When RhMo in R-3m, #166 is calculated with optPBE-vdW, the density of states within about 0.2 eV of the Fermi level is 0.975 states/eV per atom, the mean Fermi velocity is 5.747 10⁵ m/s and the energy relative to the Pmma structure is 162.9 meV/atom. We ran HSE06 on MoNbTi2Si4 in Pmm2, #25 and found that its density of states within about 0.2 eV of the Fermi level is 0.433 states/eV per atom. When CaCo2O6 in P-31m (+1.5% uniaxial strain along [11-20]) is calculated with PBEsol, the density of states within about 0.2 eV of the Fermi level is 0.547 states/eV per atom, the spin polarisation near the Fermi level is -93.68 %, the largest spin moment on one atom is 1.121 μB, the energy relative to the unstrained cell is 1.258 meV/atom and the uniaxial stress, positive in tension is 2.476 GPa. When HfV2N in P4/nmm is calculated with optB88-vdW, the density of states within about 0.2 eV of the Fermi level is 0.882 states/eV per atom. When vanadium disilicide (VSi2) in Fddd, #70 (ε_biax = -1.5% in the (100) plane) is calculated with vdW-DF2, the density of states within about 0.2 eV of the Fermi level is 0.521 states/eV per atom, the energy relative to the unstrained cell is 6.725 meV/atom and the mean in-plane stress, positive in tension is -5.222 GPa. We ran PBEsol on IrSrSi in P4/nmm, #129 and found that its density of states within about 0.2 eV of the Fermi level is 0.527 states/eV per atom, its shear modulus (Hill average) is 38.18 GPa, its Young's modulus (Hill average) is 88.50 GPa, its elastic constant C11 is 174.3 GPa, its elastic constant C12 is 57.46 GPa and its elastic constant C13 is 19.68 GPa. When Al4Ga2ZnY in P4/mmm, #123 is calculated with LDA, the density of states within about 0.2 eV of the Fermi level is 0.452 states/eV per atom. When Cu3Pt in Pm-3m, #221 (+3% [110] uniaxial strain, lateral dimensions fixed) is calculated with r²SCAN+rVV10, the density of states within about 0.2 eV of the Fermi level is 0.434 states/eV per atom and the mean Fermi velocity is 6.037 10⁵ m/s. We ran PBEsol+SOC on Rh2PdSb in I4/mmm and found that its density of states within about 0.2 eV of the Fermi level is 0.999 states/eV per atom and its mean Fermi velocity is 3.002 10⁵ m/s. We ran PBEsol on PbHgCu2SSe3 in Cm, #8 (in the Cu2HgGeSSe3 lattice) and found that its density of states within about 0.2 eV of the Fermi level is 0.188 states/eV per atom. We ran HSE12+SOC on ZnNiPtHf in F-43m, #216 (+2% (111) biaxial strain, out-of-plane dimension fixed) and found that its density of states within about 0.2 eV of the Fermi level is 0.423 states/eV per atom, its mean Fermi velocity is 6.669 10⁵ m/s, its energy relative to the unstrained cell is 14.30 meV/atom and its mean in-plane stress, positive in tension is 7.204 GPa. We ran SG4 on InRh2Cd in Fm-3m, #225 and found that its density of states within about 0.2 eV of the Fermi level is 0.360 states/eV per atom and its mean Fermi velocity is 6.007 10⁵ m/s.